Calculated properties

rutile SnO2 [P42/mnm], Ta on Sn's site next to Zn on Sn's site, in its lowest form at each charge by DD-r2SCAN (remark: the supercell may bias an open shell's anisotropy; not checked against measurements) → sensitivity of the defect formation energy to biaxial tensile strain in the (001) plane, charge state +1, electron chemical potential at the VBM -30 meV/%, minimum ∂E$_{form}$/∂ε over orientations, uniaxial tension along [100] with lateral relaxation, charge state +1, Fermi level at E$_v$ -11 meV/%, maximum strain derivative of the defect formation energy over orientations, uniaxial tension along [100], charge state +1, Fermi level at the VBM -1 meV/%
C-type scandium oxide, complex formed by zirconium incorporated on the scandium sublattice and zirconium incorporated on the scandium sublattice, in its lowest form at each charge by HSE06 (remark: the supercell may bias an open shell's anisotropy; not checked against measurements) → minimum dE_f/dε over defect orientations for biaxial tensile strain in the (001) plane, q = -1, E$_F$ at the VBM -112 meV/%, (dE_f/dε_∥)_max over orientations, (001) biaxial strain, tension positive, q = -1, E$_F$ = E$_{VBM}$ -104 meV/%, minimum ∂E$_{form}$/∂ε over orientations, uniaxial tension along [110] with lateral relaxation, charge state -1, Fermi level at E$_v$ -67 meV/%, maximum strain derivative of the defect formation energy over orientations, uniaxial tension along [110], charge state -1, Fermi level at the VBM -19 meV/%
ordered Hf$_{0.5}$Zr$_{0.5}$O$_2$ [Pc, #7], complex formed by lanthanum incorporated on the hafnium sublattice and tantalum incorporated on the hafnium sublattice, an ordered alloy, in its lowest form at each charge by DD-r2SCAN (remark: the supercell may bias an open shell's anisotropy; not checked against measurements) → sensitivity of the defect formation energy to biaxial tensile strain in the (001) plane, charge state -1, electron chemical potential at the VBM -231 meV/%, strain coefficient of the formation energy for uniaxial stress along [100], tension positive, charge state q = -1, E$_F$ = VBM -38 meV/%
α-Al2O3 [R-3c], Ge on Al's site next to Zn on Al's site, in its lowest form at each charge by DD-r2SCAN (remark: the supercell may bias an open shell's anisotropy; not checked against measurements) → sensitivity of the defect formation energy to biaxial tensile strain in the (001) plane, charge state +1, electron chemical potential at the VBM -67 meV/%, minimum ∂E$_{form}$/∂ε over orientations, uniaxial tension along [100] with lateral relaxation, charge state +1, Fermi level at E$_v$ -50 meV/%, maximum strain derivative of the defect formation energy over orientations, uniaxial tension along [100], charge state +1, Fermi level at the VBM -1 meV/%
α-quartz SiO2 [P3221], Sn on Si's site next to interstitial F, in its lowest form at each charge by HSE06 (remark: the supercell may bias an open shell's anisotropy; not checked against measurements) → dE_f/dε for biaxial strain in the (001) plane, tension positive, q = 0 -159 meV/%, dE_f/dε for uniaxial stress ∥ [100] (ε > 0 in tension, q = 0, min. over orientations) -108 meV/%, dE_f/dε for uniaxial stress ∥ [100] (ε > 0 in tension, q = 0, max. over orientations) -48 meV/%
monoclinic hafnium oxide [P2$_1$/c, #14], complex formed by barium incorporated on the hafnium sublattice and tin incorporated on the hafnium sublattice, in its lowest form at each charge by r²SCAN (remark: the supercell may bias an open shell's anisotropy; not checked against measurements) → sensitivity of the defect formation energy to biaxial tensile strain in the (001) plane, charge state -1, electron chemical potential at the VBM -332 meV/%, strain coefficient of the formation energy for uniaxial stress along [100], tension positive, charge state q = -1, E$_F$ = VBM -129 meV/%
β-gallium oxide, complex formed by calcium incorporated on the gallium sublattice and silicon incorporated on the gallium sublattice, in its lowest form at each charge by DD-r2SCAN (remark: the supercell may bias an open shell's anisotropy; not checked against measurements) → sensitivity of the defect formation energy to biaxial tensile strain in the (001) plane, charge state +1, electron chemical potential at the VBM -183 meV/%, strain coefficient of the formation energy for uniaxial stress along [100], tension positive, charge state q = +1, E$_F$ = VBM -54 meV/%
C-type yttrium oxide, complex formed by calcium incorporated on the yttrium sublattice and an oxygen vacancy, in its lowest form at each charge by DD-r2SCAN (remark: the supercell may bias an open shell's anisotropy; not checked against measurements) → min. slope of formation energy vs. (001) biaxial tensile strain across orientational variants of the defect, charge 0 -26 meV/%, biaxial strain coefficient of the defect formation energy ((001) plane, tensile positive), highest value over all orientations, charge state 0 -22 meV/%, dE_f/dε for uniaxial stress ∥ [110] (ε > 0 in tension, q = 0, min. over orientations) -13 meV/%, dE_f/dε for uniaxial stress ∥ [110] (ε > 0 in tension, q = 0, max. over orientations) -5 meV/%
β-silicon nitride [P6$_3$/m, #176], complex formed by boron incorporated on the silicon sublattice and magnesium incorporated on the silicon sublattice, in its lowest form at each charge by HSE06 (remark: the supercell may bias an open shell's anisotropy; not checked against measurements) → sensitivity of the defect formation energy to biaxial tensile strain in the (001) plane, charge state -2, electron chemical potential at the VBM -73 meV/%, minimum ∂E$_{form}$/∂ε over orientations, uniaxial tension along [100] with lateral relaxation, charge state -2, Fermi level at E$_v$ -70 meV/%, maximum strain derivative of the defect formation energy over orientations, uniaxial tension along [100], charge state -2, Fermi level at the VBM 25 meV/%
orthorhombic disilicon dinitride oxide [Cmc2$_1$, #36], complex formed by an oxygen vacancy and a silicon vacancy, in its lowest form at each charge by DD-r2SCAN (remark: the spin is unsure; the supercell may bias an open shell's anisotropy; not checked against measurements) → dE_f/dε for biaxial strain in the (001) plane, tension positive, q = 0 -20 meV/%, ∂E$_{form}$/∂ε for [100] uniaxial loading with free lateral relaxation, tensile strain positive, charge 0 20 meV/%
A-lanthanum oxide, complex formed by germanium incorporated on the lanthanum sublattice and nitrogen incorporated on the oxygen sublattice, in its lowest form at each charge by DD-r2SCAN (remark: the supercell may bias an open shell's anisotropy; not checked against measurements) → sensitivity of the defect formation energy to biaxial tensile strain in the (001) plane, charge state +3, electron chemical potential at the VBM 117 meV/%, minimum ∂E$_{form}$/∂ε over orientations, uniaxial tension along [100] with lateral relaxation, charge state +3, Fermi level at E$_v$ -60 meV/%, maximum strain derivative of the defect formation energy over orientations, uniaxial tension along [100], charge state +3, Fermi level at the VBM 84 meV/%
HfSiO4 [I41/amd], Al on Si's site next to Si on Hf's site, in its lowest form at each charge by DD-r2SCAN (remark: the supercell may bias an open shell's anisotropy; not checked against measurements) → sensitivity of the defect formation energy to biaxial tensile strain in the (001) plane, charge state -2, electron chemical potential at the VBM -66 meV/%, minimum ∂E$_{form}$/∂ε over orientations, uniaxial tension along [100] with lateral relaxation, charge state -2, Fermi level at E$_v$ -66 meV/%, maximum strain derivative of the defect formation energy over orientations, uniaxial tension along [100], charge state -2, Fermi level at the VBM 4 meV/%